According to DFT-LDA, carbon dioxide (CO₂) (space group No. 180) has a theoretical E_gap of 6.2 eV.
At the PET-OMAD-S (machine-learned potential) level, PdNiSi₂ (space group No. 11) (biaxial ε∥ = -1%, (001) plane) shows an atomic volume of 13 Å3/atom.
According to DFT (PBE), palladium (Pd) (space group No. 225) has a bulk elastic modulus of 169 GPa. As measured, it has a bulk modulus of 193 GPa (fcc, 298 K, from elastic constants).
According to GLLB-SC, ordered In₀.₇₅Ga₀.₂₅Se₀.₇₅S₀.₂₅ (space group No. 156) (biaxial ε∥ = -1%, (0001) plane) has a hole eff. mass (directional harmonic avg.) of 0.273 m₀.
According to DFT-LDA, Ni₆BSi₂ (space group No. 189) (remark: doubtful: it includes the strain energy of another functional's geometry) has a ΔHf of -0.5 eV atom⁻¹.
According to DFT (PBEsol), Rb₄PtPdC₄ (space group No. 164) (biaxial ε∥ = +1.5%, (0001) plane) has a theoretical min. direct gap of 1.234 eV.
At the DFT (r2SCAN) level, ZnSiSb₂ (space group No. 123) shows a mean magnitude of the group velocity on the Fermi surface of 10.99 10⁵ m/s.
According to DFT (PBEsol), B2 ScCd (space group Pm-3m) has a density of 6.157 g/cm3, a mean NN distance of 3.021 Å, an a-axis length of 3.488 Å and a mean Sc-site bond distance (CN = 8) of 3.021 Å. Measurements on ScCd (Pm-3m) find a = 3.513 Å (CsCl type, 298 K).
According to optB88-vdW, ε-iron monosilicide has an atomic volume of 11 Å3/atom.
At the DFT (PBEsol) level, GeSiCSn (space group No. 160) (under +3% shear between [1-100] and [11-20]) shows a mean NN distance of 2.088 Å, a shortest Si–X distance (X in the first shell) of 1.889 Å and a largest Si–ligand distance in the first coordination shell of 1.889 Å.
At the SevenNet-l3i5 (machine-learned potential) level, ordered In₀.₈Ga₀.₂Sb₀.₂As₀.₈ (space group No. 107) (remark: without LO-TO splitting) shows a maximum zone-center phonon frequency (no LO-TO splitting) of 187 1/cm.
At the DFT (r2SCAN) level, GaAlO₃ (space group No. 140) shows an average electron effective mass of 0.21 m₀.
According to DFT (r2SCAN), Cs₃PtF₅ (space group No. 127) has a density of 5.518 g/cm3, a mean NN distance of 2.444 Å, an a-axis length of 7.911 Å, a c lattice constant of 6.624 Å and a mean Pt-site bond distance (CN = 4) of 1.986 Å.
At the MACE-MPA-0 (machine-learned potential) level, Pb2NbZrO6 (space group Fm-3m) shows an atomic volume of 14 Å3/atom.
According to WC, a sheet of tin disulfide (SnS₂) (uniaxial strain εxx = +1.6%, x ∥ shortest lattice vector) has a theoretical min. direct gap of 1.789 eV.
According to HSE06@PBE, InGaAlSb₃ (space group No. 8) (initial space group Cm, form 2) has a theoretical E_gap of 0.9 eV.
At the DFT (PBE) level, NbP (space group I41md) (-0.75% biaxial strain in the (100) plane) shows a strain energy per atom of 1.691 meV/atom and an average of the two in-plane principal stresses (tension taken as positive) of -2.254 GPa.
According to DFT (PBEsol), ordered In₀.₅Al₀.₅P₀.₅As₀.₅ (space group No. 160) (biaxial ε∥ = +2%, (0001) plane) has a softest optical mode frequency at q = 0 (negative if unstable) of 68.25 1/cm.
At the DFT (PBE) level, Nb₄V₂Ge₅ (space group No. 72) shows a ΔHf of -0.4 eV atom⁻¹.
According to DFT-LDA, Au₄C₂Ge (space group No. 160) has an average DOS within approximately ±0.2 eV of the Fermi level of 0.404 states/eV per atom.
At the PET-OMAD-S (machine-learned potential) level, ordered Sc₀.₂₅Ga₀.₅Al₀.₂₅N (space group No. 156) shows a ΔHf of -1.1 eV atom⁻¹.
At the PBE+D3(BJ) level, NbO2 (space group P-3m1) (remark: doubtful: the cell is unstable against strain in DFT) shows an elastic constant C11 of 4.70 GPa, an elastic constant C12 of 332.2 GPa, an elastic constant C13 of 18.49 GPa, an elastic constant C33 of 45.19 GPa and an elastic constant C44 of 8.14 GPa.
According to rSCAN, BiGaPSb (space group No. 25) (constrained to the InGaPSb lattice) has an average DOS within approximately ±0.2 eV of the Fermi level of 0.248 states/eV per atom and a mean magnitude of the group velocity on the Fermi surface of 6.119 10⁵ m/s.
At the DFT (PBE) level, ordered Mg₀.₅Cd₀.₂₅Zn₀.₂₅O (space group No. 44) shows a density of 5.503 g/cm3, a mean NN distance of 2.116 Å, an a-axis length of 4.446 Å, a b of 4.471 Å and a c lattice constant of 17.63 Å.